{"compound": "AlBeGa₄Ir₆", "space_group": "P2₁", "method": "r2SCAN", "atomic volume [Å³ per atom]": 13.8}
{"compound": "Sr3AlHO4", "space_group": "I4/mcm", "method": "r2SCAN", "shear elastic modulus [GPa]": 60, "Young's modulus [GPa]": 149}
{"compound": "Ho2MgGeO6", "space_group": "Pca21", "method": "HSE06", "atomic volume [Å³ per atom]": 12.3}
{"compound": "BiO₆ScSr₂", "space_group": "P2₁/c", "method": "r2SCAN", "D_calc [g cm⁻³]": 6.31, "formation energy with respect to competing phases [meV/atom]": -57, "cohesive energy (E_coh) [eV/atom]": 5.37}
{"compound": "Si₇Ti₁₇", "space_group": "I422", "method": "r2SCAN", "remark": "the magnetic order is undecided", "magnetization M [μ_B/atom]": 0.06}
{"compound": "Ti2ZnN", "space_group": "P-3m1", "method": "r2SCAN, harmonic", "softest optical mode frequency at the Γ point (r2SCAN, negative for an unstable mode) [cm-1]": 29, "maximum Γ-point phonon frequency ω_max (r²SCAN, no non-analytic term correction) [cm-1]": 597, "lowest r2SCAN phonon frequency at zone-boundary points q = G/2 (negative if imaginary) [cm-1]": -35, "r2SCAN imaginary soft-mode frequency (most negative value, 0 if none) [cm-1]": -35, "maximum phonon wavenumber at the r2SCAN level [cm-1]": 610}
{"compound": "Ge₂Tc₄Zr", "space_group": "P4₂/mnm", "method": "PBEsol", "bulk modulus B [GPa]": 232}
{"compound": "AlTiTe3Cl", "space_group": "P-3m1", "method": "r2SCAN+D4", "atomic volume [Å³ per atom]": 29.9}
{"compound": "O₂SSeZr₂", "space_group": "P4/nmm", "method": "HSE06", "theoretical energy gap [eV]": 1.36}
{"compound": "ZnAl12", "space_group": "R-3", "method": "r2SCAN", "bulk modulus B [GPa]": 93}
{"compound": "LiBiO3", "space_group": "R-3", "system": "(0001) surface", "method": "r2SCAN", "IP [eV]": 7.43}
{"compound": "Fe₃MnSi₄(11-20) surface", "space_group": "R3", "method": "r2SCAN", "specific surface energy [J/m²]": 1.98}
{"compound": "IrLiO₂", "space_group": "R-3m", "method": "r2SCAN", "atomic volume [Å³ per atom]": 9.8}
{"compound": "ordered Sn₀.₅Ge₀.₅Se₂", "space_group": "I-4", "method": "the study of doping limits (r2SCAN+rVV10, against HSE06's band edges)", "p-type pinning energy relative to the VBM [eV]": -0.11}
{"compound": "BiRh3Te2", "space_group": "Cmcm", "method": "r2SCAN+rVV10", "E_f [eV/atom]": -0.31}
{"compound": "NbO₄V", "space_group": "Pbcn", "method": "HSE06", "theoretical lowest direct bandgap [eV]": 1.93, "D_calc [g cm⁻³]": 5.38, "formation energy with respect to competing phases [meV/atom]": 54}